{"compound": "alpha-Al₂O₃", "system": "N(O)-Si(Al) complex, charge +1, C1 symmetry, atom: the defect's N, with 1 Si and 3 Al as neighbours", "method": "PBEsol at r2SCAN's lattice", "single-atom (Einstein) wavenumber (stiffest axis, with all other atoms held) [cm-1]": 727}
{"compound": "beta-Si₃N₄", "system": "Ti(Si)-V(N) complex, N site type: 3 × Si at mean 1.73 Å, spin polarization 0 μB at q = +3 and 1 μB at q = +2, metastable minimum used for q = +3", "method": "HISS", "remark": "one charge is never the lowest (negative U); such values missed their lab check", "vertical emission energy if radiative (electron capture at charge +3) [eV]": 4.99, "vertical photoionization energy (hole release from charge +3) [eV]": 1.64}
{"compound": "adsorbed Si₃H₈ on the mixed Ru/Si-terminated (110) surface of CsCl-type RuSi with a precoverage of 14.4 Si atoms per nm²", "system": "simulation cell of 0.97 nm² in the surface plane", "method": "RPBE//rev-vdW-DF2", "remark": "the same calculation in rev-vdW-DF2 missed its lab check on clean surfaces; an adsorbate has partly split; it may split as it lands; the clean surface was searched harder than the layer; it binds differently on the clean surface", "change in adsorption energy from the clean surface (positive if weaker) [eV]": 2.65}
{"compound": "N-decorated O vacancy near the interface of amorphous SiO₂ on amorphous InGaZnO₄", "system": "1.3 Å into the a-InGaZnO₄ from interface 1", "method": "HISS", "remark": "one site in one model; a lower structure may be missing; the passivant doesn't stay bonded at the defect; includes a wider rearrangement of the stack; an unsure charge correction; not checked against measurements", "passivation reaction energy (negative if exothermic) exchanging atoms with N2 molecules (Fermi level at mid-gap of amorphous InGaZnO4) [eV]": 0.49, "passivation reaction energy (negative if exothermic) from NH3, releasing 3/2 H2 (Fermi level at mid-gap of amorphous InGaZnO4) [eV]": 1.72}
{"compound": "amorphous SiO₂ with a free OH surface concentration of 1.4 × 10¹⁴ cm⁻²", "system": "one impact of a neutral 50 eV Ar atom, incident along the normal, aimed at a point 0.1 Å from the highest Si atom, on a line that passes 1.28 Å from O at the top and 1.96 Å from H 0.1 Å above the top, slab at 0 K", "method": "r2SCAN molecular dynamics", "remark": "not checked against measurements; the slab is thin for this impact; one trajectory, not a mean; a learned potential made the glass", "kinetic energy of the reflected Ar [eV]": 3.46, "share of its energy that the reflected Ar keeps [%]": 6.9, "exit angle of the reflected Ar (from the normal) [degrees]": 41, "scattering angle of the reflected Ar (from its incident direction) [degrees]": 139}
{"compound": "Mo", "space_group": "Im-3m", "system": "randomly placed Rh atoms on Mo sites, 3.0 per 100 lattice sites, atoms at rest, averaged over directions", "method": "r2SCAN + Kubo-Greenwood on PBEsol geometries", "residual resistivity [μΩ cm]": 15.3, "residual resistivity per defect concentration [μΩ cm per % of sites]": 5.1}
{"compound": "aqueous conversion of [Ce(C5H7NO4)(H2O)5]⁺ (square antiprismatic, doublet, ligand bound by 1 amine N and 2 carboxyl O) to [Ce(C5H7NO4)(H2O)6]⁺ (tricapped trigonal prismatic, doublet, ligand bound by 1 amine N and 2 carboxyl O)", "system": "balanced by liquid water; ligand, in any protonation state: L-glutamate", "method": "LC-ωPBE-D3(BJ)/SMD//B3LYP-D4 with no outer waters", "remark": "not checked against measurements", "standard Gibbs energy change at 25 °C [kJ/mol]": 12.2}
{"compound": "Ca-doped, O-deficient tetragonal Hf₀.₅Zr₀.₅O₂ (P42/nmc) with Ca on 6.25% of cation sites and compensating vacancies on 3.12% of O sites", "system": "0% biaxial strain relative to the polar phase's (001) plane, lowest-energy orientation for this phase, one Hf₁₅Zr₁₅Ca₂O₆₂ SQS cell", "method": "r2SCAN+rVV10", "remark": "the tetragonal cell is distorted, and is tetragonal only on average", "mean bond length of Ca [Å]": 2.363}
{"compound": "reaction Ir(EtCp)(chd)* → Ir(EtCp)* + chd* on Ir(111) precovered with 5.6 NH per nm²", "system": "1.61 nm² cell, chd: 1,3-cyclohexadiene", "method": "RPBE//rev-vdW-DF2", "remark": "the layer rearranges into a lower form than its reference; the surface itself rearranges; counts from the reactant's rearranged layer; the top may be too high, as its layer is in a higher form than the reactant's; the search may have missed a lower arrangement of the layer; DFT didn't follow the whole path; the reactant is unbound in this method, so this means little", "activation barrier from the adsorbed reactant [eV]": 2.58}
{"compound": "zinc-blende BAs", "system": "Cr(B) center, overall spin moment 3 μB when the defect charge is 0, 4 μB when it is -1", "method": "DD-r2SCAN", "transition level above valence band (0/-1) [eV]": 1.20, "transition level below conduction band (0/-1) [eV]": 0.69}
{"compound": "non-crystalline MgSiO₃", "system": "one Ar atom, at one cell's bottleneck, in a ring of 3 Mg, 3 Si and 6 O atoms, centred 2.03 Å from the nearest atom of the undisturbed glass, closest contact Ar to O 2.60 Å", "method": "r2SCAN on r2SCAN+rVV10 geometries", "remark": "not checked against measurements; a learned potential made the glass; bonds of the glass change; one of the path's saddles is unconfirmed, so the barrier may be too low; a lower path may be missing", "barrier to permeation (highest point of the easiest path through the glass, relative to the free gas) [eV]": 4.18, "barrier to diffusion (highest point of the easiest path through the glass, relative to the lowest site) [eV]": 3.64}
{"compound": "reaction Co(tmeda)Cl2* + BH2* → Co(tmeda)Cl* + BH2Cl* on Co(0001)", "system": "tmeda: tetramethylethylenediamine", "method": "harmonic transition-state theory on optB88-vdW//rev-vdW-DF2", "remark": "the same calculation in rev-vdW-DF2 missed its lab check on barriers; a bond is so stretched that an adsorbate may be little more than its pieces; the barrier may be far too high, as the path may not begin at the reactant's lowest pose; the path's real top is probably higher; only an estimate, as no saddle converged; further bonds break past the saddle", "log10 of the forward rate constant in s⁻¹ (200 °C, per site at unit coverages)": -5.6, "log10 of the forward rate constant in s⁻¹ (300 °C, per site at unit coverages)": -2.5, "log10 of the forward rate constant in s⁻¹ (400 °C, per site at unit coverages)": -0.3}
{"compound": "a free-standing (111) film of 6 cation layers cut from polar orthorhombic (Pca21) ZrO2", "system": "polar axis c, with 1 × (OH⁻ added on the positive face and H⁺ added on the negative face), doped with 1 Sr for Zr and 1 O vacancy per 46 Å² cell, dopants in the outermost cation layer at the polarization's positive face", "method": "r2SCAN+rVV10", "remark": "not checked against measurements; includes a lasting rearrangement of the host", "solution energy (taking up rock-salt SrO and giving off monoclinic ZrO2) [eV per Sr]": -1.715}
{"compound": "sphalerite ZnTe", "system": "C(Zn) center, charge q = 0, n_def = 1×10²⁰ cm⁻³", "method": "HSE06 (partly with r2SCAN force constants) + T-matrix and Boltzmann transport", "remark": "the same calculation in r2SCAN missed its lab check; from a small supercell, whose images affect the defect strongly", "lattice thermal conductivity at 300 K (with only the defect's mass change) [W/(m K)]": 16.5, "lattice thermal conductivity at 300 K (with only the defect's force-constant change) [W/(m K)]": 9.77}
{"compound": "In vacancy in the interface region of Al₂O₃ on In-terminated InP(001)", "system": "3.5 Å into the InP from interface 1, the upper cation-terminated (001) face of InP against Al2O3, at a site bonded to 4 P, Fermi level at the VBM of InP, against tetragonal In", "method": "HSE06", "remark": "one site in one model; includes a wider rearrangement of the stack; a hybrid's energy for a metal is a doubtful reference; not checked against measurements", "formation energy (charge -1) [eV]": 3.98}
{"compound": "zinc-blende GaP", "space_group": "F4̄3m", "system": "N(P)-S(P) complex, charge 0, spin 1/2, about Cs symmetry, nucleus: Ga with 4 P at 2.36 to 2.37 Å, 7.33 Å from the atom with the most spin", "method": "HSE06", "remark": "this charge is never the stable one; rough, as it's sensitive to the k-mesh; the isotropic part lacks core polarization", "principal ⁶⁹Ga hyperfine value (smallest in size) [MHz]": 84.2, "principal ⁶⁹Ga hyperfine value (middle in size) [MHz]": 85.4, "principal ⁶⁹Ga hyperfine value (largest in size) [MHz]": 91.5}
{"compound": "w-AlN", "system": "O(N)-Ti(Al) complex, charge 0, spin 1, about Cs symmetry, nucleus: Ti with 3 N at 2.06 to 2.14 Å and 1 O at 2.16 Å, part of the defect and with the most spin", "method": "r2SCAN on HSE06 geometries", "net spin on the atom (in its Voronoi cell) [electrons]": 1.595}
{"compound": "CuAu-I ordered GaInAs₂", "system": "Zr(Ga) center, chemically ordered alloy, most stable configuration at every charge state", "method": "r²SCAN", "remark": "not checked against measurements", "relaxation volume (charge +1, Fermi level at the valence band top) [Å³]": 14.7, "relaxation volume (charge +1, Fermi level at the conduction band bottom) [Å³]": 30.1, "slope of the formation energy with tensile biaxial strain in the (001) plane (charge +1, Fermi level at the valence band top) [meV/%]": -116, "slope of the formation energy with tensile strain under uniaxial stress along [100] of the tetragonal cell (charge +1, Fermi level at the valence band top) [meV/%]": -57}
{"compound": "HfZrO4", "space_group": "Pc", "system": "Sr on Hf's site next to Y on Hf's site, polar orthorhombic phase, Hf and Zr in alternate (001) planes, charge 0, spin 1/2, about C1 symmetry, nucleus: O with 2 Zr at 2.07 to 2.08 Å, 1 Y at 2.25 Å and 1 Sr at 2.86 Å, 2.63 Å from the atom with the most spin", "method": "HSE06", "remark": "a lower, rearranged state exists", "net p spin on the atom (in its PAW sphere) [electrons]": 0.045}
{"compound": "monoclinic ZrO₂", "system": "Os(Zr) center, charge -1, spin 1/2, about C1 symmetry, nucleus: Zr with 7 O at 2.04 to 2.29 Å, 3.34 Å from the atom with the most spin", "method": "DD-PBE0 on HSE06 geometries", "remark": "hardly checked against measurements for such a metal; the isotropic part is numerically unsure by about 3 MHz; the isotropic part lacks core polarization", "isotropic ⁹¹Zr hyperfine coupling a [MHz]": -10.2}
{"compound": "O_i point defect near the interface of a-HfO₂ on a-InGaZnO₄", "system": "1.1 Å into the amorphous HfO2 from interface 2, bonded to 1 Hf + 1 O + 1 Zn at charge +2, bonded to 3 Hf at charge -2", "method": "HSE06", "remark": "one site in one model; this method missed its lab check", "effective correlation energy U (charge -1) [eV]": -1.05}
{"compound": "Nb_4/GaN(101̄0) (clean surface)", "system": "lowest-energy geometry found, no chemical reaction with the support", "method": "rev-vdW-DF2", "remark": "the same calculation in r2SCAN+rVV10 missed its lab check; the intact adatom is only metastable; the flat form isn't level", "binding energy per atom against isolated adatoms (positive if bound) [eV]": 0.38, "energy to detach one atom as an isolated adatom [eV]": 0.81}
{"compound": "RuH₂(PF₃)₄(a) → RuH(PF₃)₄(a) + H(a) on the Ru(0001) surface with a preadsorbed oxygen density of 7.5 atoms/nm²", "system": "simulation cell of 1.59 nm² in the surface plane", "method": "harmonic transition-state theory on r2SCAN+rVV10//rev-vdW-DF2", "remark": "the same calculation in rev-vdW-DF2 missed its lab check on clean surfaces' barriers; an adsorbed state may be short-lived; it may split as it lands; may be too fast, as any rise to the separated fragments isn't counted", "log10 of the forward rate constant in s⁻¹ (200 °C)": 6.7, "log10 of the forward rate constant in s⁻¹ (300 °C)": 7.8, "log10 of the forward rate constant in s⁻¹ (400 °C)": 8.6}
{"compound": "reaction TiCpCl3* + Si* → TiCpCl2* + SiCl* on Si/Ti-terminated Ti5Si3(0001)", "method": "harmonic transition-state theory on optB88-vdW//rev-vdW-DF2", "remark": "the same calculation in rev-vdW-DF2 missed its lab check on barriers; the program warned about an electronic state", "log10 of the forward rate constant in s⁻¹ (200 °C, per site at unit coverages)": -3.8, "log10 of the forward rate constant in s⁻¹ (300 °C, per site at unit coverages)": -1.0, "log10 of the forward rate constant in s⁻¹ (400 °C, per site at unit coverages)": 1.0}
{"compound": "Ta₄N₃", "space_group": "I4/mmm", "system": "Si(N) center, rocksalt superstructure with ordered vacancies, minimum over the inequivalent sites", "method": "r²SCAN", "Bader charge of Si [e]": -1.32, "magnetic moment of Si [μB]": 0, "relaxation volume [Å³]": 12.5, "shortest Si-Ta distance [Å]": 2.37}
{"compound": "Si(100)-(2×1) with every dimer capped by one OH and one H, the OH groups aligned on one side of the row", "system": "N atom (in a molecule with no bond to the surface; bonded to 2 C; accepting an H bond from O) of intact adsorbed imidazole, surface concentration Γ = 0.85 nm⁻²", "method": "r2SCAN ΔSCF on r2SCAN+rVV10 geometries", "remark": "not checked against measurements; the surface is metastable, as it has a lower form", "core-level N 1s binding-energy shift (relative to N bonded to 2 C in gaseous imidazole) [eV]": -0.13, "initial-state part of the N 1s shift (relative to N bonded to 2 C in gaseous imidazole) [eV]": 1.38, "final-state (screening) part of the N 1s shift (relative to N bonded to 2 C in gaseous imidazole) [eV]": -1.51}
{"compound": "N substituting for O at the (110) twin boundary in monoclinic HfO2", "system": "charge -1, one solute atom per 1.15 nm²", "method": "PBEsol", "remark": "not checked against measurements; no finite-size charge correction", "segregation energy from a substitutional site in bulk HfO2 (negative if bound) (most stable site) [eV]": -0.08}
{"compound": "β-Ga2O3", "space_group": "C2/m", "system": "W on Ga's site, octahedral Ga site, charge +2, 1 unpaired electron", "method": "PBEsol (partly with r2SCAN force constants) + T-matrix", "remark": "not checked against measurements; the defect's scattering is probably a little low; a charged defect's resonance can depend on the cell's size; leaves out scattering by the defect's spin or reorientation", "lowest resonant phonon-scattering frequency (sharp or broad, from the scattering phase shifts) [THz]": 2.4}
{"compound": "HfSi₂", "space_group": "Cmcm", "system": "substrate-free layer, 1.89 nm thick, parallel to the (110) plane, atomic layers: 32, termination: Si on both faces, as-cut spacing to next Si layer: 0.38 Å, temperature: 300 K, transport direction: [11̄0]", "method": "PBEsol on rescaled r2SCAN geometries", "remark": "not checked against measurements", "ballistic conductance per width [G₀/nm]": 4.53, "ballistic conductance per cross-sectional area [×10¹⁵ S/m²]": 0.186, "ratio to the bulk's ballistic conductance per area": 0.721, "ratio to the bulk's conductivity (at the same constant relaxation time)": 0.418}
{"compound": "hydrogenated amorphous SiC with 42 atomic percent hydrogen (simulated as Si₄₀C₄₄H₆₀)", "system": "reaction Si-Si + H2S → Si-SH + H-Si of one molecule with one Si-Si bond, one bond selected for low TS energy, r = 2.4 Å, CN(attacked Si) = 3 C + 1 Si, CN(leaving Si) = 3 C + 1 Si, angles to the bond at the leaving atom 96°, 101° and 118°", "method": "r2SCAN+rVV10", "remark": "the glass is a bond-switching model; other bonds change too", "zero-point correction to the transition-state energy (relative to the free gas and the empty glass) [eV]": -0.01, "zero-point correction to the reaction energy (from the free gas and the empty glass) [eV]": 0.09}
{"compound": "H interstitial in amorphous In-Hf-O (In:Hf = 5:1)", "system": "-1 charge state, H coordinated by three In (1.80, 1.88, 2.20 Å) and 2.19 Å from the closest O", "method": "r²SCAN", "remark": "a learned potential made the glass; this method's wavenumbers just missed their lab check", "highest harmonic wavenumber of H [cm-1]": 1752, "Bader charge of H [e]": -0.44}
{"compound": "bare (111)-oriented silver surface", "system": "ordered monolayer of the thiol C7H8S (R-SH → RS* + ½ H2, R = benzyl), 4.63 × 10¹⁴ molecules/cm², 2 per cell", "method": "rev-vdW-DF2", "remark": "this kind of calculation missed its lab check; without the metal adatoms that real thiolates bind; such tilts were far too large", "mean tilt of the tails from the surface normal [degrees]": 15.5}